First-principles data

| formula | symmetry | system | method | remark | result |
|---|---|---|---|---|---|
| BCl₃ on OH/H-terminated Si(100)-(2×1), one of each per dimer, with the OH groups all on one side of the dimer row | - | coverage 0.85 × 10¹⁴ cm⁻², molecular state | HSE06-D3//r²SCAN+rVV10 | not checked against measurements; at best metastable, as a reacted form is lower in r2SCAN+rVV10 | adsorption energy (negative if bound) -1.14 eV |
| reactant complex of the gas-phase ligand exchange MoO2Cl2 + SiH3N(CH3)2 → MoO2(N(CH3)2)Cl + SiH3Cl | - | spin singlet | ωB97X-D3(BJ) | - | entropy at 298 K and 1 bar relative to the separated reactants -197.2 J/(mol K); total Hirshfeld charge on the first reactant's atoms -0.20 e |
| NiAl (nickel monoaluminide) | Pm3̄m, cubic | Mg_Ni defect | optB86b-vdW on r²SCAN geometries | not checked against measurements | solution energy (against bulk Mg and bulk Ni) 2.08 eV |
| baddeleyite-type hafnium oxide | - | Cr_Hf defect, charge +1, spin 1/2, about C1 symmetry, nucleus: O with 1 Cr at 1.77 Å and 2 Hf at 2.15 to 2.19 Å, 1.77 Å from the atom with the most spin | DFT-HSE06 | - | net p spin on the atom (in its PAW sphere) -0.001 electrons |
| the L12 Al3Sc(111) / 3.5 C atoms per nm² / L12 Al3Sc(111) junction | - | listed from the bottom up, close-packed rows parallel, the two leads aligned | RPBE | the same calculation in r2SCAN missed its lab check; an idealized interface; a lower structure may exist | work of separation (at the weakest cut) 2.02 J/m² |
| TiN (titanium nitride) | Fm3̄m, cubic | - | DFT-r2SCAN | - | bulk density of states at the Fermi level 0.409 states/(eV atom) |
| β-Si3N4(0001) with 6.0 OH and 6.0 NH per nm² | - | reaction Ru(tmm)(CO)3 → Ru(tmm)(CO)2* + CO (Ru(tmm)(CO)3 = tricarbonyl(trimethylenemethane)ruthenium) at a full inhibitor layer of (dimethylamino)trimethylsilane (bound by SiMe3(NMe2) + H* → SiC3H9* + C2H7N; 2.0 per nm²), 1.50 nm² cell, gas at 10 Pa | transition-state theory on HSE06-D3(BJ)//r²SCAN+rVV10 | not checked against measurements; a higher saddle may lie on the way; an unconfirmed saddle; the slab has a lower form; with estimated vibrations | Arrhenius activation energy of the reaction from the adsorbed state (250 °C) 2.97 eV; log10 of the rate constant of the reaction from the adsorbed state in s⁻¹ (250 °C) -15.0; log10 of the reverse rate constant in s⁻¹ (250 °C) 8.2; log10 of the reaction probability per collision (250 °C) -29.2 |
| amorphous InGaZnO4 (cooled at 270 K/ps) | - | Zn atom (bonded to 5 O; 2.54 Å from the defect) at an O vacancy holding two H (charge +2; as one H on metal and a hydroxyl; the missing O was bonded to 2 Ga and 1 Zn; nearest metals Ga at 1.8 Å, Zn at 1.9 Å, Ga at 2.4 Å, In at 2.8 Å and Zn at 3.6 Å) | LAK on r²SCAN geometries | such values missed their lab check; a learned potential made the glass; includes a lasting rearrangement of the glass | quadrupole coupling C_Q of ⁶⁷Zn -13.1 MHz |
| amorphous phase of In-Ga-Zn-O with 2:1:2 cation stoichiometry | - | O atom (bonded to 1 In, 1 Ga and 1 Zn; 3.01 Å from the defect) at an O vacancy (charge 0; the missing O was bonded to 1 In, 1 Ga and 1 Zn; nearest metals Ga at 1.5 Å, Zn at 1.6 Å, In at 2.2 Å, Zn at 3.3 Å and Zn at 3.4 Å) | DFT-r2SCAN | not checked against measurements; a learned potential made the glass; with the core hole its sign may differ | initial-state O 1s binding-energy shift (relative to its element's mean in the defect-free film) -0.15 eV; initial-state O 1s binding-energy shift (relative to the same atom without the defect) -0.19 eV |
| clean (110) surface of tungsten | - | reaction Hf(MeCp)2Me(OMe) → C14H19HfO* + H* (by C-H scission; Hf(MeCp)2Me(OMe) = methoxo(methyl)bis(methylcyclopentadienyl)hafnium) at a full inhibitor layer of pyridine (bound by pyridine → C5H4N* + ½ H2; 4.7 per nm²), less one molecule per cell,, supercell area 1.48 nm², p_gas = 10 Pa | transition-state theory on r²SCAN+rVV10 | not checked against measurements; a product has no bond to the surface, and might desorb; the reference layer relaxed to a lower form; with estimated vibrations | log10 of the reverse rate constant in s⁻¹ (250 °C) 8.2 |
| tetragonal rutile tin dioxide | - | (Al_Sn–Va_O) defect complex, charge +2, spin 1/2, about Cs symmetry, nucleus: Sn with 6 O at 2.04 to 2.10 Å, 4.91 Å from the atom with the most spin, mean of 2 alike | PBEsol on HSE06 geometries | the isotropic part lacks core polarization | isotropic ¹¹⁹Sn hyperfine coupling a 18.4 MHz; axial ¹¹⁹Sn hyperfine coupling b (A∥ = a + 2b) -0.12 MHz |
| adsorbed Cu4 cluster on the basal plane of monolayer 1T-HfS₂ | - | without surface reaction | rev-vdW-DF2 | the same calculation in r2SCAN+rVV10 missed its lab check; the flat form isn't level | energy of the heaped or upright form less the flat-lying form -0.49 eV |
| α-quartz silica | P3₂21, trigonal | (C_O–Fᵢ) defect complex, charge 0, spin 1/2, about C1 symmetry, nucleus: Si with 3 O at 1.61 Å and 1 C at 1.82 Å, 1.82 Å from the atom with the most spin, mean of 2 alike | DFT-HSE06 | the isotropic part lacks core polarization | principal ²⁹Si hyperfine value (smallest in size) 44.6 MHz; principal ²⁹Si hyperfine value (middle in size) 49.4 MHz; principal ²⁹Si hyperfine value (largest in size) 52.2 MHz |
| vapor-phase elimination of atomic Br from CrOBr₂ to give CrOBr | - | - | CCSD(T)//ωB97X-D3(BJ) | not checked against measurements; some of this molecule's thresholds have a large triples correction; spin-contaminated | bond dissociation energy at 0 K 3.13 eV |
| formation of [Si(C₂H₃O₂)₂(OH)₃]⁻ from [Si(C₂H₃O₂)₂(OH)₂] and H₂O in aqueous solution with release of H⁺ | - | ligand, in any protonation state: acetate | r²SCAN-D4/SMD//B3LYP-D4 with no outer waters and a literature proton hydration energy | the same calculation in ωB97M-V/SMD missed its lab check; the method's mean absolute error on like measurements is 4.0 log units | pKa at 25 °C 2.1 |
| amorphous ternary oxide containing indium and gallium in a mole ratio of 2 to 1 | - | interstitial H (charge 0; as H on metal; nearest metals In at 2.1 Å, Ga at 2.7 Å, In at 2.8 Å, In at 3.2 Å and Ga at 3.2 Å) | DFT-r2SCAN | not checked against measurements; a learned potential made the glass; the structure isn't a minimum in HSE06; this form is never the stable one in HSE06 | standard deviation of the whole ESR pattern from In, Ga and H hyperfine splittings 28.3 mT; standard deviation of the whole ESR pattern from In, Ga and H hyperfine splittings (without the nucleus that adds most) 19.2 mT; participation ratio of the spin (as a share of a cell of about 180 atoms) 0.019 |
| isolated system of one neutral molybdenum atom and one neutral rhenium atom | - | b = 0 trajectory on the lowest electronic state found, as a function of relative translational energy | scalar-relativistic LDA | not checked against measurements | distance of closest approach (at 300 eV) 0.938 Å; distance of closest approach (at 1000 eV) 0.713 Å; distance of closest approach (at 3000 eV) 0.525 Å |
| amorphous phase of In-Ga-Zn-O with 1:3:6 cation stoichiometry | - | O atom (bonded to 1 Ga and 2 Zn; to 1 In, 1 Ga and 2 Zn without the defect; 2.91 Å from the defect) at interstitial H (charge -1; as H on metal; nearest metals Zn at 1.6 Å, Zn at 1.6 Å, In at 2.7 Å, Zn at 3.1 Å and Zn at 3.2 Å) | DFT-r2SCAN | such values missed their lab check; a learned potential made the glass; usually not the lowest form at this charge; includes a lasting rearrangement of the glass | quadrupole coupling C_Q of ¹⁷O 3.70 MHz; field-gradient asymmetry η 0.58 |
| paratellurite (tellurium dioxide) | - | P_O defect, at the chemical-potential limit giving the lowest formation energy, Δμ(P) = -4.32 eV, Δμ(O) = -1.58 eV (elemental references) | r²SCAN with HSE06 band edges | not checked against measurements | formation energy with Fermi level at valence band top (charge +4) -2.96 eV; formation energy with Fermi level at valence band top (charge +3) -0.74 eV; formation energy with Fermi level at valence band top (charge +2) 1.43 eV; formation energy with Fermi level at valence band top (charge 0) 7.41 eV; formation energy with Fermi level at valence band top (charge -1) 9.46 eV |
| Ti(CH₂)(CH₃) adsorbed on C49 TiSi₂(021) with Si termination (a < c < b setting) | - | - | optB88-vdW//rev-vdW-DF2 | the same calculation in rev-vdW-DF2 missed its lab check | formation energy (against Ti(s), CH4(g) and H2(g)) 0.21 eV |
| BN (boron nitride) | F4̄3m, cubic | 30° partial dislocation of Shockley type, Burgers vector 1/6⟨112⟩, line along ⟨110⟩, glide plane (111), core structure: shuffle set, without the glide set's core column, dipole array with cores 12 Å apart | DFT-r2SCAN | the same calculation in HSE06 missed its lab check | highest filled level above the bulk valence band (over both cores, with a bulk gap of 5.0 eV) 0.31 eV; lowest empty level above the bulk valence band (over both cores, with a bulk gap of 5.0 eV) 1.80 eV |
| rock-salt magnesium oxide | - | Fe_Mg defect | DFT-HSE06 | - | distance from the Fe atom to its nearest neighbour, O (charge +2) 1.89 Å; displacement of the Fe atom from the lattice site (charge +2) 0.00 Å; distance from the Fe atom to its nearest neighbour, O (charge +1) 2.05 Å; displacement of the Fe atom from the lattice site (charge +1) 0.00 Å; distance from the Fe atom to its nearest neighbour, O (charge 0) 2.10 Å; displacement of the Fe atom from the lattice site (charge 0) 0.00 Å |
| gaseous SiEt(OMe)2 | - | name: ethyldimethoxosilicon | ωB97X-D3(BJ) | - | zero-point energy 4.126 eV |
| a-Al₂O₃ (7.2 F/nm²) | - | etch step *AlF2 + HCl(g) → *AlF2-Cl + H (on 1 O) (HCl splitting its H-Cl bond), site whose aluminum atom initially binds F, F, O and O at 1.65, 1.72, 1.79 and 1.82 Å respectively, in-plane cell area 1.11 nm² | r²SCAN+rVV10 | one patch of a glass that a learned potential made; one site of one small amorphous model; the surface is metastable, as it has a lower form; so low a frequency is only rough | lower bound on the transition state's imaginary frequency 53 cm-1 |